DFT results

compound & symmetry & system & method & result \\
\hline
chalcopyrite AgAlSe2 & I-42d & - & a thermal average over PBEsol's bands (fitted to HSE06's) & electrons' conductivity mass on HSE06's bands 0.177 mₑ \\
chalcopyrite copper aluminium diselenide & - & - & a thermal average over PBEsol's bands (fitted to HSE06's) & electrons' conductivity mass on HSE06's bands 0.173 mₑ \\
Ga3CuP2Se2 & P-4m2 & - & a thermal average over PBEsol's bands (fitted to HSE06's, with spin-orbit coupling) & electrons' conductivity mass on HSE06's bands 0.166 mₑ \\
Bi2SrO6 & P-31m & - & a thermal average over PBEsol's bands (fitted to HSE06's) & electrons' conductivity mass on HSE06's bands 0.431 mₑ \\
chalcopyrite SnBeAs2 & I-42d & - & a thermal average over PBEsol's bands (fitted to HSE06's, with spin-orbit coupling) & electrons' conductivity mass on HSE06's bands 0.330 mₑ \\
BaZnOTe & P63mc & - & a thermal average over PBEsol's bands (fitted to HSE06's, with spin-orbit coupling) & electrons' conductivity mass on HSE06's bands 0.228 mₑ; holes' conductivity mass on HSE06's bands 0.400 mₑ \\
ZnMgTeSe & R3m & carriers: electrons & a thermal average over PBEsol's bands (fitted to HSE06's, with spin-orbit coupling) & electrons' conductivity mass on HSE06's bands 0.172 mₑ \\
Sc2CdO4 & Fd-3m & - & a thermal average over PBEsol's bands (fitted to HSE06's) & electrons' conductivity mass on HSE06's bands 0.407 mₑ \\
beta-indium monoselenide & - & - & a thermal average over PBEsol's bands (fitted to HSE06's) & electrons' conductivity mass on HSE06's bands 0.129 mₑ \\
Ca4SrO5 & I4/m & carriers: electrons & a thermal average over PBEsol's bands (fitted to HSE06's) & electrons' conductivity mass on HSE06's bands 0.559 mₑ \\
rutile GeO2 & P42/mnm & - & a thermal average over PBEsol's bands (fitted to HSE06's) & electrons' conductivity mass on HSE06's bands 0.276 mₑ \\
SnMg2SiP4 & I-4 & - & a thermal average over PBEsol's bands (fitted to HSE06's, with spin-orbit coupling) & electrons' conductivity mass on HSE06's bands 0.463 mₑ \\